ordered Mg0.75Zn0.25O (No. 123) by RPA@r²SCAN -> E − E(Pm-3m) -3.09 meV atom⁻¹
PtPd3 (Cmmm) by RPA@r²SCAN -> E − E(Pm-3m) -32.86 meV atom⁻¹
Pd3Au (I4/mmm) by DFT (r2SCAN) -> E − E(Pm-3m) 2.57 meV atom⁻¹
Ti3In (No. 59) by vdW-DF (remark: doubtful: it includes the strain energy of another functional's geometry) -> E − E(Pm-3m) -10.59 meV atom⁻¹
Cu3Ge (No. 139) by rVV10 (remark: doubtful: it includes the strain energy of another functional's geometry) -> E − E(Pm-3m) 2.41 meV atom⁻¹
KTaO3 (R-3) by DFT (r2SCAN) -> E − E(Pm-3m) 49.22 meV atom⁻¹
PdAg3 (No. 139) by EAM (force field) -> E − E(Pm-3m) 2.00 meV atom⁻¹
Pt3In (No. 65) by hybrid DFT (HSE06) (remark: doubtful: it includes the strain energy of another functional's geometry) -> E − E(Pm-3m) 89.73 meV atom⁻¹
VZn3 (No. 194) by WC (remark: doubtful: it includes the strain energy of another functional's geometry) -> E − E(Pm-3m) 87.20 meV atom⁻¹